* amorphous indium gallium zinc oxide with an atomic ratio of In:Ga:Zn = 5:1:6, In atom (with a share of the trapped electrons; neighbours O at 2.10, 2.15, 2.18 and 2.58 Å; nearest metal Zn at 2.65 Å; 4.13 Å from the defect) at interstitial H (charge -1; as a hydroxyl; nearest metals Zn at 2.5 Å, Zn at 2.6 Å, Ga at 2.6 Å, Zn at 2.7 Å and Zn at 3.0 Å): HSE06 ΔSCF on r²SCAN geometries (remark: not checked against measurements; a learned potential made the glass; it may ionize in a larger cell; metals trap two of the electrons, and in HSE06 such forms are almost never as stable as charge +1; includes a lasting rearrangement of the glass; without the cell's charged background, about 0.2 eV higher per unit of positive charge) core-level In 3d binding-energy shift (relative to its element's mean in the defect-free film) -0.24 eV
* amorphous indium gallium zinc oxide with an atomic ratio of In:Ga:Zn = 10:1:1, In atom (with a share of the trapped electrons; neighbours O at 2.09, 2.21, 2.32 and 2.38 Å; nearest metal In at 3.03 Å; 2.85 Å from the defect) at interstitial H (charge -1; as a hydroxyl; nearest metals Zn at 2.5 Å, In at 2.6 Å, In at 2.8 Å, In at 2.9 Å and In at 3.3 Å): LAK ΔSCF on r²SCAN geometries (remark: not checked against measurements; a learned potential made the glass; it may ionize in a larger cell; metals trap two of the electrons, and in HSE06 such forms are almost never as stable as charge +1; without the cell's charged background, about 0.2 eV higher per unit of positive charge) core-level In 3d binding-energy shift (relative to its element's mean in the defect-free film) -0.52 eV
* amorphous indium gallium zinc oxide with an atomic ratio of In:Ga:Zn = 3:1:1, In atom (neighbours O at 2.07, 2.09, 2.10, 2.18, 2.20 and 2.55 Å; nearest metal In at 3.01 Å; 2.95 Å from the defect) at interstitial H (charge +1; as a hydroxyl; nearest metals In at 2.4 Å, Zn at 2.6 Å, In at 2.6 Å, In at 2.9 Å and Ga at 3.0 Å): LAK ΔSCF on r²SCAN geometries (remark: not checked against measurements; a learned potential made the glass; without the cell's charged background, about 0.2 eV higher per unit of positive charge) core-level In 3d binding-energy shift (relative to its element's mean in the defect-free film) -0.14 eV
* amorphous indium gallium zinc oxide with an atomic ratio of In:Ga:Zn = 3:2:1, nearest metal to an H on metal at interstitial H (charge -1): LAK ΔSCF on r²SCAN geometries (remark: not checked against measurements; a learned potential made the glass; without the cell's charged background, about 0.2 eV higher per unit of positive charge; some sites aren't minima in HSE06; some sites include a lasting rearrangement of the glass; most sites probably have a lower form) core-level In 3d binding-energy shift (relative to its element's mean in the defect-free film, mean over 16 sites where that is In) -0.10 eV, core-level In 3d binding-energy shift (relative to its element's mean in the defect-free film, lowest of 16 sites where that is In) -0.84 eV, core-level In 3d binding-energy shift (relative to its element's mean in the defect-free film, highest of 16 sites where that is In) 0.35 eV, core-level In 3d binding-energy shift (relative to its element's mean in the defect-free film, mean over the 5 sites where it's bonded to 4 O and 1 H) -0.17 eV, core-level In 3d binding-energy shift (relative to its element's mean in the defect-free film, mean over the 10 sites where it's bonded to 5 O and 1 H) -0.04 eV
* amorphous In-Zn oxide (In:Zn = 5:1), In atom (with a share of the trapped electrons; neighbours O at 2.13, 2.25, 2.26 and 2.40 Å; nearest metal In at 2.89 Å; 1.94 Å from the defect) at an O vacancy with one H 3.7 Å away (charge -1; as H on metal; the missing O was bonded to 3 In; the metals nearest to the vacant site are In at 1.9 Å, In at 2.0 Å, In at 2.4 Å, In at 2.7 Å and Zn at 4.0 Å): HSE06 ΔSCF on r²SCAN geometries (remark: not checked against measurements; a learned potential made the glass; the structure isn't a minimum in HSE06; it may ionize in a larger cell; metals trap two of the electrons, and in HSE06 such forms are almost never as stable as charge +1; without the cell's charged background, about 0.2 eV higher per unit of positive charge) core-level In 3d binding-energy shift (relative to its element's mean in the defect-free film) -0.47 eV
* amorphous In-Ga-Zn oxide (In:Ga:Zn = 5:1:3), In atom (with a share of the trapped electrons; neighbours O at 2.19, 2.20 and 2.21 Å; nearest metal Zn at 2.75 Å; 4.07 Å from the defect) at interstitial H (charge -1; as a hydroxyl; nearest metals Zn at 2.6 Å, In at 2.6 Å, Ga at 2.6 Å, Zn at 2.6 Å and Ga at 2.7 Å): LAK ΔSCF on r²SCAN geometries (remark: not checked against measurements; a learned potential made the glass; it may ionize in a larger cell; metals trap two of the electrons, and in HSE06 such forms are almost never as stable as charge +1; includes a lasting rearrangement of the glass; without the cell's charged background, about 0.2 eV higher per unit of positive charge) core-level In 3d binding-energy shift (relative to its element's mean in the defect-free film) -0.39 eV
* InGaZnO4 in a low-density amorphous state at 4.75 g/cm³, metal with a share of the trapped electrons at interstitial H (charge -1; with two electrons trapped on metals): r²SCAN ΔSCF (remark: not checked against measurements; a learned potential made the glass; without the cell's charged background, about 0.2 eV higher per unit of positive charge; some sites may ionize in a larger cell; some sites include a lasting rearrangement of the glass; most sites are probably less stable than at charge +1) core-level In 3d binding-energy shift (relative to its element's mean in the defect-free film, mean over 33 sites where that is In) -0.58 eV, core-level In 3d binding-energy shift (relative to its element's mean in the defect-free film, lowest of 33 sites where that is In) -1.55 eV, core-level In 3d binding-energy shift (relative to its element's mean in the defect-free film, highest of 33 sites where that is In) 0.01 eV, core-level In 3d binding-energy shift (relative to its element's mean in the defect-free film, mean over the 18 sites where it's bonded to 3 O) -0.56 eV
* amorphous In-Ga-Zn oxide (In:Ga:Zn = 1:4:1), In atom (neighbours O at 2.09, 2.15, 2.19, 2.19 and 2.30 Å; H at 1.83 Å; nearest metal Ga at 3.00 Å; 1.83 Å from the defect) at an O vacancy holding two H (charge 0; as two H on metals; the missing O was bonded to 1 In, 1 Ga and 2 Zn; nearest metals Zn at 1.9 Å, Zn at 2.0 Å, In at 2.2 Å, Ga at 2.3 Å and Ga at 3.6 Å): HSE06 ΔSCF on r²SCAN geometries (remark: not checked against measurements; a learned potential made the glass; includes a lasting rearrangement of the glass) core-level In 3d binding-energy shift (relative to its element's mean in the defect-free film) 0.02 eV